Computed values

We ran r2SCAN+U on Ni3TeO8 (P2) and found that its volume is 9.8 Å³/atom.
When Tl₂EuP₄O₁₂ (I4̄) is calculated with r²SCAN, the mean electron effective mass is 1.60 m_e.
We ran r²SCAN on VMo₂B₂ (P4/mbm) and found that its shear modulus is 208 GPa, its Young's modulus is 508 GPa, its Poisson ratio is 0.22, its density is 8.14 g/cm³, its hydrostatic bulk modulus is 306 GPa and its universal anisotropy index is 0.03.
We ran r2SCAN shifted to the HSE06 gap on NaTlPdF₆ (P4₂nm) and found that its refractive index at 589 nm (across c) is 1.67 and its refractive index at 589 nm (along c) is 1.69.
When Rb₂TiHF₇ (P2₁/m) is calculated with r2SCAN + spin-orbit coupling, the valence spin splitting is 0.00 meV, the valence spin splitting coefficient α is 0.00 eV Å, the conduction spin splitting is 0.00 meV and the conduction spin splitting coefficient α is 0.00 eV Å.
When Na2PdSiP2 (Ibam) is calculated with r²SCAN, the mean Bader charge (Na) is 0.82 e, the mean Bader charge (Pd) is -0.30 e, the mean Bader charge (Si) is 1.65 e and the mean Bader charge (P) is -1.49 e.
We ran r2SCAN+rVV10 on ScTe (scandium monotelluride) (P6̄m2) and found that its interband ε2 (3 eV) is 9.1 and its interband ε2 (5 eV) is 11.
We ran r²SCAN on Ti₅Ga₂Sn (I4/mcm) and found that its site moments (Ga) is -0.04 μB and its site moments (Sn) is -0.08 μB.
We ran r2SCAN+rVV10 shifted to the HSE06 gap on C11H20N2O2 (Pc) and found that its onset of direct absorption at 1 per μm is 6.03 eV, its calculated onset above band gap is 0.01 eV, its onset of direct absorption at 10 per μm is 6.21 eV, its direct absorption at 589 nm is 0.00 per μm and its efficiency of an ideal solar cell 0.5 μm thick by direct absorption is 0.0 %.
When MnPO₄ (manganese(III) phosphate) (C2/c) is calculated with r2SCAN+U, the energy above hull is 64 meV/atom and the density is 3.07 g/cm³. When MnPO4 (purpurite, Pnma) is measured, the density is 3.4 g/cm³.
We ran r2SCAN+rVV10 on LaBi (Fm-3m) and found that its colour CIELAB (L*) is 68, its colour CIELAB (a*) is -1, its colour CIELAB (b*) is -1 and its colour CIELAB (C*) is 1.
When ThRuH₃ (Cmcm) is calculated with r²SCAN, the reflectance (450 nm) is 42 %, the reflectance (550 nm) is 41 %, the reflectance (633 nm) is 38 % and the reflectance (650 nm) is 37 %.